At the PBEsol ΔSCF on r2SCAN geometries level, F on C's site next to Ti on Si's site in 4H-SiC (P63mc) (4H polytype, charge +1, on the C site with 4 Si at 1.88 to 1.90 Å and the Si site with 4 C at 1.88 to 1.89 Å, atom: C with 3 Si at 1.86 to 1.88 Å and 1 Ti at 1.98 Å, 2.0 Å from the defect) (remark: such values missed their lab check) shows a carbon 1s core-electron binding energy minus its value at the same site in the defect-free lattice of -0.04 eV and a C 1s BE shift referenced to the mean over C sites in the pristine host of -0.06 eV.
At the PBEsol ΔSCF on r2SCAN+rVV10 geometries level, a C atom (in C2H6Ga; bonded to 3 H and Ga; one of 2 alike) of the adsorbed product of the step GaMe3 → GaMe2* + Me* on clean Al(111) surface (0.91 nm⁻² coverage) (remark: not checked against measurements; the product may have lower forms) shows a ΔBE(C 1s) vs. C bonded to 3 H and Ga in GaMe3(g) (adsorbate-free surface work function added) of -2.02 eV.
At the PBEsol ΔSCF on r2SCAN+rVV10 geometries level, a C atom (bonded to 3 H and N; one of 2 alike) of intact adsorbed Me2NNH2 on clean Cu(111) surface (1.14 nm⁻² coverage) (remark: not checked against measurements; the hole is probably overscreened in this small cell) shows a core-level C 1s binding-energy shift (relative to C bonded to 3 H and N in gaseous Me2NNH2, a mean over 2 such atoms, after adding the adsorbate-free surface's work function) of -0.21 eV.
According to HSE06 ΔSCF on r2SCAN+rVV10 geometries, a C atom (bonded to N and 3 C; C-N 1.44 Å, C-C 1.53 to 1.54 Å) of intact adsorbed Mo(NtBu)2(NMe2)2 on OH-terminated amorphous Al2O3 (7.2 OH nm⁻²) (0.45 nm⁻² coverage) (remark: not checked against measurements; one small patch, and a learned potential made the glass; the surface is metastable, as it has a lower form; at best metastable, as a reacted form is lower; a bond of the surface opens) has a core-level C 1s binding-energy shift (relative to C bonded to N and 3 C in gaseous Mo(NtBu)2(NMe2)2) of 0.78 eV.
At the PBEsol ΔSCF on r2SCAN+rVV10 geometries level, a C atom (bonded to 3 H and B) of intact adsorbed BMe3 on bare, unpassivated (100) TiN (0.86 nm⁻² coverage) (remark: not checked against measurements; the hole is probably overscreened in this small cell) shows a core-level C 1s binding-energy shift (relative to C bonded to 3 H and B in gaseous BMe3, after adding the adsorbate-free surface's work function) of -2.41 eV.
According to all-electron r2SCAN ΔSCF on r2SCAN+rVV10 geometries, a C atom (bonded to 2 H and 2 C; C-C 1.52 to 1.53 Å) of gaseous butylamine (BuNH2) (isolated molecule) has a C 1s XPS peak shift in binding energy, referenced to C with 4 bonded H neighbours in CH4 vapour of -0.46 eV.
At the r2SCAN ΔSCF on r2SCAN+rVV10 geometries level, a C atom (bonded to 3 H and In; C-In 2.18 Å) of intact adsorbed (3-dimethylaminopropyl)dimethylindium on OH-terminated amorphous InGaZnO4 (6.9 OH nm⁻²) (0.86 nm⁻² coverage) (remark: not checked against measurements; one small patch, and a learned potential made the glass; the surface is metastable, as it has a lower form; partly dissociated, with a bond stretched by over 18%; a bond of the surface opens) shows a core-level C 1s binding-energy shift (relative to C bonded to 3 H and In in gaseous InMe2(dmp)) of -0.63 eV, an initial-state part of the C 1s shift (relative to C bonded to 3 H and In in gaseous InMe2(dmp)) of 0.12 eV and a final-state (screening) part of the C 1s shift (relative to C bonded to 3 H and In in gaseous InMe2(dmp)) of -0.75 eV.
According to r2SCAN ΔSCF on r2SCAN+rVV10 geometries, a C atom (bonded to O and 2 C) of intact adsorbed hexafluoroacetylacetone (enol) on hydroxylated (001) face of monoclinic-phase HfO2 bearing 7.6 bridging OH groups per square nanometer (0.95 nm⁻² coverage) (remark: not checked against measurements; at best metastable, as a reacted form is lower) has a C 1s BE shift from the C site in an isolated Hhfac molecule coordinated to O and 2 C (adjacent non-hydrogen atoms at 1.31, 1.36 and 1.52 Å) of -2.52 eV, an initial-state part of the C 1s shift (relative to C bonded to O and 2 C in gaseous Hhfac, 1.31, 1.36 and 1.52 Å from its heavy neighbours) of -1.34 eV and a final-state (screening) part of the C 1s shift (relative to C bonded to O and 2 C in gaseous Hhfac, 1.31, 1.36 and 1.52 Å from its heavy neighbours) of -1.18 eV.
At the PBEsol ΔSCF on r2SCAN+rVV10 geometries level, a C atom (in C7H20NSi, which has no bond to the surface; bonded to 3 H and C; 2.3 Å above the adsorbate-free surface's top heavy atom) of reacted SiMe3(NEt2) (turned into C7H20NSi (with H from the slab, with no bond to the surface)) on OH-terminated anatase TiO2(001) (4.7 terminal OH nm⁻²) (0.78 nm⁻² coverage) (remark: not checked against measurements; the real surface's full reconstruction is left out; other products may be lower) shows a core-level C 1s binding-energy shift (relative to C bonded to 3 H and C in gaseous SiMe3(NEt2)) of 0.46 eV.
At the r2SCAN ΔSCF on r2SCAN+rVV10 geometries level, a C atom (in C3H5O2; bonded to 3 H and C) of reacted EtCOOH (split into C3H5O2 (on Zr) and H (on O)) on bare monoclinic ZrO2(-111) (coverage 0.75 per nm²) (remark: not checked against measurements; other products may be lower) shows a core-level C 1s binding-energy shift relative to C bonded to 3 H and C in gaseous EtCOOH of -0.86 eV, an initial-state part of the C 1s shift (relative to C bonded to 3 H and C in gaseous EtCOOH) of 0.23 eV and a final-state (screening) part of the C 1s shift (relative to C bonded to 3 H and C in gaseous EtCOOH) of -1.09 eV.
At the HSE06 ΔSCF on r2SCAN+rVV10 geometries level, a C atom (in C9H24HfN3; bonded to 2 H, N and C; one of 3 alike) of the adsorbed product of the step O-H* + Hf(NEtMe)4 → O-Hf(NEtMe)3* + HNEtMe on hydroxylated wurtzite ZnO(10-10), with 3.0 terminal OH, 3.0 bridging OH and 3.0 H2O per nm² (coverage 0.75 per nm²) (remark: not checked against measurements; the product may have lower forms) shows a C 1s CLS relative to C bonded to 2 H, one N and one C in an isolated Hf(NEtMe)4 molecule of -0.70 eV.
According to PBEsol ΔSCF on r2SCAN+rVV10 geometries, a C atom (in C2H6Al; bonded to 3 H and Al; one of 2 alike) of the adsorbed product of the step AlMe3 → AlMe2* + Me* on O-covered W(110) (0.50 ML, threefold sites, 2×1) (0.88 nm⁻² coverage) (remark: not checked against measurements; the product may have lower forms) has a vacuum-referenced C 1s BE shift (adsorbate-free substrate's work function added) from the vapor-phase AlMe3 value for C with bonds to 3 H and Al of -1.13 eV.
At the HSE06 ΔSCF on r2SCAN+rVV10 geometries level, a C atom (in C5H10O2; bonded to 3 H and C; one of 3 alike) of reacted tBuCOOH (turned into C6H13O2 (with CH3 from the slab, on Si)) on amorphous SiO2 with 4.1 Si-CH3 per nm² (coverage 0.69 per nm²) (remark: not checked against measurements; one small patch, and a learned potential made the glass; other products may be lower) shows a core-level C 1s binding-energy shift (relative to C bonded to 3 H and C in gaseous tBuCOOH, a mean over 3 such atoms) of -1.16 eV.
According to r2SCAN ΔSCF on r2SCAN+rVV10 geometries, a C atom (in C2H5S; bonded to 2 H, C and S) of reacted EtSH (split into C2H5S (on Y) and H (on O)) on clean bixbyite Y2O3(111) surface (0.52 nm⁻² coverage) (remark: not checked against measurements; other products may be lower) has a C 1s binding energy shift referenced to C bonded to 2 H, C and S in gaseous ethanethiol of -1.36 eV, an initial-state part of the C 1s shift (relative to C bonded to 2 H, C and S in gaseous EtSH) of -0.06 eV and a final-state (screening) part of the C 1s shift (relative to C bonded to 2 H, C and S in gaseous EtSH) of -1.30 eV.
According to r2SCAN ΔSCF on r2SCAN+rVV10 geometries, a C atom (bonded to 2 H and 2 C; one of 2 alike) of intact adsorbed BuNH2 on clean Ru(0001) surface (0.99 nm⁻² coverage) (remark: not checked against measurements) has a core-level C 1s binding-energy shift (relative to C bonded to 2 H and 2 C in gaseous BuNH2, a mean over 2 such atoms, after adding the adsorbate-free surface's work function) of -0.62 eV, an initial-state part of the C 1s shift (relative to C bonded to 2 H and 2 C in gaseous BuNH2, a mean over 2 such atoms, after adding the adsorbate-free surface's work function) of 1.55 eV and a final-state (screening) part of the C 1s shift (relative to C bonded to 2 H and 2 C in gaseous BuNH2, a mean over 2 such atoms, after adding the adsorbate-free surface's work function) of -2.17 eV.
At the PBEsol ΔSCF on r2SCAN+rVV10 geometries level, a C atom (bonded to H and 2 C; one of 3 alike) of intact adsorbed pyridine on OH-terminated amorphous Ta2O5 (4.7 OH nm⁻²) (0.79 nm⁻² coverage) (remark: not checked against measurements; one small patch, and a learned potential made the glass; the surface is metastable, as it has a lower form) shows a core-level C 1s binding-energy shift relative to C bonded to H and 2 C in gaseous pyridine, a mean over 3 such atoms of -0.88 eV.